Within r2SCAN + Boltzmann transport with a constant mean free path, BaIrP (P213, #198) (after r2SCAN structural relaxation) (remark: this method missed its lab check) is found to have an apparent carrier density from the size of the mean Hall coefficient at 295 K of 0.653 ×10²² cm⁻³ and a Hall mobility at 295 K per nm of mean free path of 2.51 cm²/(V s). Si substituting for Mo at the coincidence interface of tetragonal MoSi2(110) with N-terminated WC-type TaN(0001) (substituting for Mo 0.2 Å from the interface plane, towards the TaN, one antisite atom per 0.71 nm², matched at 4:9 surface cells, rotated by 0.1°, TaN strained by 2.8% and 2.5%) was studied in r²SCAN (remark: not checked against measurements; an idealized interface, with no sites tried inside the TaN), where its segregation energy from a substitutional site in bulk MoSi2 (negative if bound) equals -5.37 eV. A free-standing 0.66 nm thick (111) film of Rh (rhodium metal) (Fm-3m, #225) (3 layers of atoms, upper face decorated with ordered hydrogen adatoms (8 nm⁻²), J ∥ [1-21], T = 300 K) was studied in PBEsol on rescaled r2SCAN geometries (remark: not checked against measurements; functionals differ widely on its moments), where its ballistic conductance per width (Fermi level shifted by -0.2 eV) equals 17.0 G₀/nm, its ballistic conductance per width (Fermi level shifted by -0.1 eV) equals 16.4 G₀/nm, its ballistic conductance per width (Fermi level shifted by +0.1 eV) equals 15.6 G₀/nm and its ballistic conductance per width (Fermi level shifted by +0.2 eV) equals 15.9 G₀/nm. Within harmonic transition-state theory on r2SCAN+rVV10//rev-vdW-DF2, the reaction Al(N(CH3)2)2(MeCp)* → Al(N(CH3)2)(MeCp)* + N(CH3)2* on Al/Sc-terminated Al3Sc(111) (remark: the same calculation in rev-vdW-DF2 missed its lab check on barriers) is found to have a log10 of the forward rate constant in s⁻¹ (200 °C) of 7.2, a log10 of the forward rate constant in s⁻¹ (300 °C) of 8.3, a log10 of the forward rate constant in s⁻¹ (400 °C) of 9.1, a log10 of the backward rate constant in s⁻¹ (300 °C, per site at unit coverages) of 5.0 and a log10 of the reaction probability per collision from the gas (300 °C) of 0.0. Within r²SCAN, TiCu3 (Pmmn, #59) (r2SCAN-optimized geometry with lattice parameters a < c < b) is found to have a product ρλ of resistivity and mean free path (constant mean free path, along a) of 15.2 ×10⁻¹⁶ Ω m², a product ρλ of resistivity and mean free path (constant mean free path, along b) of 7.63 ×10⁻¹⁶ Ω m², a product ρλ of resistivity and mean free path (constant mean free path, along c) of 17.0 ×10⁻¹⁶ Ω m² and a product ρλ of resistivity and mean free path (constant mean free path, from the conductivity's mean over directions) of 11.7 ×10⁻¹⁶ Ω m². Within HSE06 on r2SCAN geometries, an O atom (bonded to 2 In, 1 Ga and 1 Zn at 2.06 to 2.18 Å) in amorphous In-Ga-Zn-O (In:Ga:Zn = 4:1:1) (defect-free quenched configuration #4) (remark: such values missed their lab check; a learned potential made the glass) is found to have a quadrupole coupling C_Q of ¹⁷O of -1.31 MHz. Co_ad on free-standing ML 2H-MoTe2 was studied in HSE06 (remark: the same atoms are lower as another defect; not checked against measurements), where its binding energy of the free neutral atom to the sheet (positive if bound) equals 1.05 eV. Within rev-vdW-DF2 on r2SCAN+rVV10 geometries, one Ti atom on free-standing monolayer h-BN with a single B vacancy whose 3 rim atoms are replaced by O (remark: not checked against measurements) is found to have a barrier to pass through the sheet from where it lands of 2.15 eV.